Crystal; Symmetry; System; Functional; Remark; Result
the gas-phase ligand exchange TiH3I + SiH4 → TiH4 + SiH3I; -; -; transition-state theory with Eckart tunneling on r2SCAN-D4//ωB97X-D3(BJ); not checked against measurements; "log10 of the rate constant in cm³ molecule⁻¹ s⁻¹ (100 °C, high-pressure limit) -28.0; log10 of the rate constant in cm³ molecule⁻¹ s⁻¹ (200 °C, high-pressure limit) -24.0; log10 of the rate constant in cm³ molecule⁻¹ s⁻¹ (300 °C, high-pressure limit) -21.4; log10 of the rate constant in cm³ molecule⁻¹ s⁻¹ (400 °C, high-pressure limit) -19.7"
clean (11-20) surface of the 4H polytype of SiC; -; "surface C atom (bonded to 3 Si, and to Si of the adsorbate; level with the adsorbate-free surface's top heavy atom) beside reacted SiH4 (split into SiH3 (on C) and H (on Si)), coverage = 0.93/nm2"; r2SCAN ΔSCF on r2SCAN+rVV10 geometries; "its lab check passed, but had no case like this; other products may be lower"; "core-level C 1s binding energy (from the vacuum level of the adsorbate-free surface, calibrated to one measured line) 288.66 eV; core-level C 1s binding-energy shift (relative to the substrate's own line) 0.85 eV; initial-state part of the C 1s shift (relative to the substrate's own line) 0.71 eV; final-state (screening) part of the C 1s shift (relative to the substrate's own line) 0.14 eV"
clean Cu2O(111) surface; -; Si atom (bonded to 2 N and 2 C) of intact adsorbed SiMe2(NMe2)2, coverage = 0.81/nm2; HSE06 ΔSCF on r2SCAN+rVV10 geometries; "its lab check passed, but had no case like this; another termination may be more stable; the surface is metastable, as it has a lower form"; core-level Si 2p3/2 binding energy (from the vacuum level of the adsorbate-free surface, calibrated to one measured line) 106.70 eV
S diffusion along the Σ5 (310)[001] symmetric tilt grain boundary in fcc Au; -; -; DFT-PBEsol; the same calculation in r2SCAN missed its lab check; "migration barrier of the pair of substitutional S and a vacancy on Au sites (along [001]) 0.57 eV; migration barrier of the S interstitial or interstitialcy (along [001]) 0.11 eV; migration barrier of the S interstitial or interstitialcy (along [1-30]) 0.65 eV"
Al4Sb3As; P-43m; In on Al's site, an ordered alloy, with the pure elements as reservoirs; rev-vdW-DF2 with HSE06 band edges; not checked against measurements; "formation energy with Fermi level in mid gap 0.46 eV; most stable charge with Fermi level in mid gap 0.00 e"
Ti; #194; beryllium interstitial (Be_i); RPBE on r2SCAN geometries; not checked against measurements; solution energy (against bulk Be) 1.61 eV
W(NtBu)2(NMe2)2 adsorbed on amorphous Al2O3 with 7.2 F per nm²; -; coverage 0.45 per nm², intact; rev-vdW-DF2//r2SCAN+rVV10; "not checked against measurements; one small patch, and a learned potential made the glass; the surface is metastable, as it has a lower form"; adsorption energy (negative if bound) -1.95 eV
polar orthorhombic (Pca21) Hf0.5Zr0.5O2; -; lattice-matched to the polar phase's (011) plane under +2% biaxial strain, own minimum-energy orientation, cation disorder from a single Hf16Zr16O64 SQS; DFT-PBEsol; not checked against measurements; energy relative to the polar Pca21 film 0.0 meV per formula unit
β-Si3N4; -; silicon-site niobium (Nb_Si), charge -1, spin 1, about Cs symmetry, nucleus: Si with 4 N at 1.67 to 1.78 Å, 2.84 Å from the atom with the most spin; PBEsol on HSE06 geometries; -; net spin on the atom (in its Voronoi cell) 0.030 electrons
amorphous In-Ga-Zn oxide (In:Ga:Zn = 3:2:1); -; "In atom (bonded to 5 O; 3.67 Å from the defect) at an O vacancy (charge 0; the missing O was bonded to 3 In and 1 Zn; nearest metals In at 1.9 Å, Zn at 1.9 Å, In at 2.1 Å, In at 3.2 Å and Zn at 3.5 Å)"; HSE06 on r2SCAN geometries; "such values missed their lab check, which had only other elements; a learned potential made the glass; it may ionize in a larger cell"; quadrupole coupling C_Q of ¹¹⁵In -109 MHz
uncovered (110) face of tungsten; -; "band of the in-plane vibration of H bonded to three W (the lower in wavenumber of 2 such; 2 modes per cell) at the reacting site after the step aniline → NHPh* + H* (aniline dissociates at a bond to H), supercell cross-section 1.1 nm²"; DFT-PBEsol; "such values missed their lab check in r2SCAN+rVV10; the product may have lower forms"; harmonic wavenumber (intensity-weighted mean) 590 cm-1
monoclinic HfO2; #14; calcium–tungsten defect pair (Ca_Hf–W_Hf), charge -1, spin 1/2, about C1 symmetry, nucleus: W with 7 O at 1.90 to 2.22 Å, part of the defect and with the most spin; hybrid DFT (HSE06); "transition-metal guests' couplings missed their lab check; much of the isotropic part may be the PAW potential's error; the PAW potential made test molecules' isotropic parts too large; the orbital term is left out, and may be large; the isotropic part lacks core polarization; in a test radical the isotropic part was over 25% off the all-electron value"; "principal ¹⁸³W hyperfine value (smallest in size) -105 MHz; principal ¹⁸³W hyperfine value (middle in size) -203 MHz; principal ¹⁸³W hyperfine value (largest in size) -223 MHz"